First-principles data

## Rb2LiAg3F12 (R-3)
r2SCAN meta-GGA results
number of 4p electrons per rubidium atom in filled states: 6.0
occupied Rb 4p band centre relative to the VBM: -7.03 eV
number of 4d electrons per silver atom in filled states: 8.9
occupied Ag 4d band centre relative to the VBM: -2.99 eV
number of 2p electrons per fluorine atom in filled states: 5.6
occupied F 2p band centre relative to the VBM: -2.05 eV

## As1 Se2 (C2)
r2SCAN+rVV10 results
number of 4s electrons per arsenic atom in filled states: 1.8
occupied As 4s band centre relative to the VBM: -10.39 eV
number of 4p electrons per arsenic atom in filled states: 2.8
number of 4p electrons per selenium atom in filled states: 4.2
occupied Se 4p band centre relative to the VBM: -2.89 eV

## AcIn(PO4)2 (P-3)
r2SCAN meta-GGA results
number of 5s electrons per indium atom in filled states: 0.5
occupied In 5s band centre relative to the VBM: -6.28 eV
number of 5p electrons per indium atom in filled states: 0.7
occupied In 5p band centre relative to the VBM: -4.66 eV
number of 6d electrons per actinium atom in filled states: 1.0
occupied Ac 6d band centre relative to the VBM: -2.68 eV

## rubidium neptunium plutonium sulfide (Rb3NpPu2S6) (C2/m)
r2SCAN+rVV10 results
number of 4p electrons per rubidium atom in filled states: 6.0
occupied Rb 4p band centre relative to the VBM: -11.71 eV
number of 6d electrons per neptunium atom in filled states: 1.9
number of 5f electrons per neptunium atom in filled states: 4.2
occupied Np 5f band centre relative to the VBM: -0.51 eV
number of 6d electrons per plutonium atom in filled states: 2.0

## cobalt germanide (Co3Ge2) (P-6m2)
r2SCAN meta-GGA results
number of 3d electrons per cobalt atom in filled states: 7.9
occupied Co 3d band centre relative to EF: -2.23 eV
number of 4s electrons per germanium atom in filled states: 1.5
occupied Ge 4s band centre relative to EF: -9.40 eV
number of 4p electrons per germanium atom in filled states: 3.0
occupied Ge 4p band centre relative to EF: -4.09 eV

## intermetallic TaFe4Al3 (P4/mmm)
r2SCAN meta-GGA results
number of 5d electrons per tantalum atom in filled states: 4.0
occupied Ta 5d band centre relative to EF: -2.92 eV
number of 3d electrons per iron atom in filled states: 6.9
occupied Fe 3d band centre relative to EF: -2.18 eV
number of 3p electrons per aluminum atom in filled states: 2.4
occupied Al 3p band centre relative to EF: -3.97 eV

## TiW (Pbcm)
r2SCAN meta-GGA results
number of 3d electrons per titanium atom in filled states: 2.9
occupied Ti 3d band centre relative to EF: -1.35 eV
number of 5d electrons per tungsten atom in filled states: 5.1
occupied W 5d band centre relative to EF: -2.20 eV

## nickel palladium arsenide (NiPd3As2) (Ibam)
r2SCAN meta-GGA results
number of 4p electrons per arsenic atom in filled states: 3.5
occupied As 4p band centre relative to EF: -4.98 eV

## As1 La4 Rh1 Te2 (P2/m)
r2SCAN+rVV10 results
number of 5d electrons per lanthanum atom in filled states: 2.0
number of 4f electrons per lanthanum atom in filled states: 0.2
occupied La 4f band centre relative to EF: -2.22 eV
number of 4d electrons per rhodium atom in filled states: 8.4
occupied Rh 4d band centre relative to EF: -2.57 eV
number of 4s electrons per arsenic atom in filled states: 1.5

## intermetallic Nb2CoNi3 (P6_3/mmc)
r2SCAN meta-GGA results
number of 4d electrons per niobium atom in filled states: 4.4
occupied Nb 4d band centre relative to EF: -2.42 eV
number of 3d electrons per cobalt atom in filled states: 7.8
occupied Co 3d band centre relative to EF: -2.45 eV
number of 3d electrons per nickel atom in filled states: 8.8
occupied Ni 3d band centre relative to EF: -2.42 eV

## lanthanum nickel silicide (La4Ni3Si) (Pmm2)
r2SCAN meta-GGA results
number of 5d electrons per lanthanum atom in filled states: 2.4
occupied La 5d band centre relative to EF: -1.81 eV
number of 4f electrons per lanthanum atom in filled states: 0.2
occupied La 4f band centre relative to EF: -1.49 eV
number of 3d electrons per nickel atom in filled states: 8.8
occupied Ni 3d band centre relative to EF: -1.90 eV

## Ho5Au2Bi (I4/mcm)
r2SCAN meta-GGA results
number of 5d electrons per holmium atom in filled states: 2.1
occupied Ho 5d band centre relative to EF: -1.90 eV
number of 5d electrons per gold atom in filled states: 9.5
occupied Au 5d band centre relative to EF: -5.23 eV
number of 6s electrons per bismuth atom in filled states: 1.6
occupied Bi 6s band centre relative to EF: -11.36 eV

## palladium gallium silicide (Pd8GaSi2) (C2/m)
r2SCAN meta-GGA results
number of 3p electrons per silicon atom in filled states: 2.6
occupied Si 3p band centre relative to EF: -4.70 eV

## lanthanum scandium palladium silicide (LaScPd5Si2) (P4/mmm)
r2SCAN meta-GGA results
number of 5d electrons per lanthanum atom in filled states: 2.2
occupied La 5d band centre relative to EF: -3.21 eV
number of 4f electrons per lanthanum atom in filled states: 0.2
occupied La 4f band centre relative to EF: -2.98 eV
number of 3d electrons per scandium atom in filled states: 1.6
occupied Sc 3d band centre relative to EF: -2.14 eV

## cesium potassium technetium fluoride (CsKTcF6) (P-31c)
r2SCAN meta-GGA results
number of 5p electrons per cesium atom in filled states: 6.0
occupied Cs 5p band centre relative to the VBM: -6.65 eV
number of 3p electrons per potassium atom in filled states: 6.0
occupied K 3p band centre relative to the VBM: -11.86 eV
number of 4d electrons per technetium atom in filled states: 4.5
occupied Tc 4d band centre relative to the VBM: -3.16 eV

## C20H10N4O4 (Cmce)
r2SCAN+rVV10 results
number of 2p electrons per nitrogen atom in filled states: 3.5
occupied N 2p band centre relative to the VBM: -4.60 eV

## C16H16Br2O4S2 (C2/c)
r2SCAN+rVV10 results
number of 2p electrons per carbon atom in filled states: 2.7
occupied C 2p band centre relative to the VBM: -5.11 eV
number of 1s electrons per hydrogen atom in filled states: 0.7
occupied H 1s band centre relative to the VBM: -5.64 eV
number of 2p electrons per oxygen atom in filled states: 4.5
occupied O 2p band centre relative to the VBM: -4.01 eV

## cobalt americium oxide (CoAm2O4) (P-1)
r2SCAN+U results
number of 3d electrons per cobalt atom in filled states: 7.2
occupied Co 3d band centre relative to EF: -3.68 eV
number of 6d electrons per americium atom in filled states: 1.2
occupied Am 6d band centre relative to EF: -4.51 eV
number of 5f electrons per americium atom in filled states: 6.3
occupied Am 5f band centre relative to EF: -0.94 eV

## lanthanum nickel silicide (La5Ni2Si) (I4/mcm)
r2SCAN meta-GGA results
number of 3p electrons per silicon atom in filled states: 3.0
occupied Si 3p band centre relative to EF: -1.84 eV

## rubidium sodium tantalum bromide (RbNaTaBr6) (P-31c)
r2SCAN+rVV10 results
number of 4p electrons per rubidium atom in filled states: 6.0
occupied Rb 4p band centre relative to the VBM: -11.42 eV
number of 5d electrons per tantalum atom in filled states: 3.4
number of 4p electrons per bromine atom in filled states: 5.5
occupied Br 4p band centre relative to the VBM: -3.69 eV

## intermetallic Sc4HfGa5 (P4/mmm)
r2SCAN meta-GGA results
number of 3d electrons per scandium atom in filled states: 1.9
occupied Sc 3d band centre relative to EF: -1.82 eV
number of 5d electrons per hafnium atom in filled states: 3.1
occupied Hf 5d band centre relative to EF: -2.22 eV
number of 4s electrons per gallium atom in filled states: 1.2
occupied Ga 4s band centre relative to EF: -6.67 eV

## intermetallic SrNi2Zn2 (Fddd)
r2SCAN meta-GGA results
number of 3d electrons per nickel atom in filled states: 9.1
occupied Ni 3d band centre relative to EF: -1.59 eV
number of 3d electrons per zinc atom in filled states: 10
occupied Zn 3d band centre relative to EF: -7.22 eV

## calcium nickel copper germanide (Ca2Ni3CuGe4) (P-4m2)
r2SCAN meta-GGA results
number of 3d electrons per nickel atom in filled states: 8.9
occupied Ni 3d band centre relative to EF: -2.04 eV
number of 3d electrons per copper atom in filled states: 9.7
occupied Cu 3d band centre relative to EF: -3.52 eV
number of 4s electrons per germanium atom in filled states: 1.6
occupied Ge 4s band centre relative to EF: -8.91 eV

## O6 Ru1 Sb1 Zn1 (P4_2nm)
r2SCAN meta-GGA results
number of 5p electrons per antimony atom in filled states: 1.0
occupied Sb 5p band centre relative to the VBM: -5.38 eV
number of 2p electrons per oxygen atom in filled states: 5.0
occupied O 2p band centre relative to the VBM: -3.24 eV

## scandium manganese cobalt phosphide (ScMnCoP2) (I-4m2)
r2SCAN meta-GGA results
number of 3p electrons per phosphorus atom in filled states: 3.6
occupied P 3p band centre relative to EF: -5.46 eV

## BaSrPdAl (R3m)
r2SCAN+rVV10 results
number of 5p electrons per barium atom in filled states: 6.0
occupied Ba 5p band centre relative to EF: -14.24 eV
number of 4d electrons per palladium atom in filled states: 9.5
occupied Pd 4d band centre relative to EF: -3.31 eV
number of 3p electrons per aluminum atom in filled states: 2.5
occupied Al 3p band centre relative to EF: -1.97 eV

## magnesium tantalum cobalt antimonide (MgTa2Co3Sb3) (Cc)
r2SCAN meta-GGA results
number of 5d electrons per tantalum atom in filled states: 4.1
occupied Ta 5d band centre relative to the VBM: -2.39 eV
number of 3d electrons per cobalt atom in filled states: 8.1
occupied Co 3d band centre relative to the VBM: -1.61 eV
number of 5s electrons per antimony atom in filled states: 1.5
occupied Sb 5s band centre relative to the VBM: -10.20 eV

## Cs2AgPbF6 (Fm-3m)
r2SCAN meta-GGA results
number of 5p electrons per cesium atom in filled states: 5.9
occupied Cs 5p band centre relative to EF: -7.31 eV
number of 4d electrons per silver atom in filled states: 9.6
occupied Ag 4d band centre relative to EF: -2.08 eV
number of 6s electrons per lead atom in filled states: 1.6
occupied Pb 6s band centre relative to EF: -5.93 eV

## barium rhodium germanide (Ba2Rh2Ge) (C2/c)
r2SCAN meta-GGA results
number of 4p electrons per germanium atom in filled states: 3.1
occupied Ge 4p band centre relative to EF: -2.84 eV

## titanium tin oxide (TiSn7O16) (Immm)
r2SCAN meta-GGA results
number of 2p electrons per oxygen atom in filled states: 5.0
occupied O 2p band centre relative to the VBM: -2.50 eV

## magnesium thorium uranium oxide (MgThUO6) (P-31c)
r2SCAN meta-GGA results
number of 5f electrons per uranium atom in filled states: 2.4
occupied U 5f band centre relative to the VBM: -1.94 eV
number of 2p electrons per oxygen atom in filled states: 4.7
occupied O 2p band centre relative to the VBM: -2.13 eV

## Mg1 O6 Ru1 Te1 (P4_2nm)
r2SCAN meta-GGA results
number of 4d electrons per ruthenium atom in filled states: 5.8
occupied Ru 4d band centre relative to the VBM: -3.29 eV
number of 5s electrons per tellurium atom in filled states: 0.8
occupied Te 5s band centre relative to the VBM: -10.69 eV
number of 5p electrons per tellurium atom in filled states: 1.3
occupied Te 5p band centre relative to the VBM: -6.74 eV